DFT results

According to Boltzmann equation in r2SCAN, FeBaTeO6 (space group C2, No. 5) (remark: without scattering by spins) has a κL,max/κL,min (r2SCAN, 300 K) of 1.6, a minimum over directions of the r2SCAN lattice thermal conductivity (LTC) at 300 K of 3.96 W m⁻¹ K⁻¹ and a r2SCAN BTE lattice thermal conductivity at 300 K, averaged over x, y and z of 5.36 W m⁻¹ K⁻¹.
At the Boltzmann equation in r2SCAN level, HgCd3O4 (space group Pmn21) (remark: without scattering by electrons) shows a κL,max/κL,min (r2SCAN, 300 K) of 1.53, a minimum over directions of the r2SCAN lattice thermal conductivity (LTC) at 300 K of 1.50 W m⁻¹ K⁻¹ and a r2SCAN BTE lattice thermal conductivity at 300 K, averaged over x, y and z of 1.81 W m⁻¹ K⁻¹.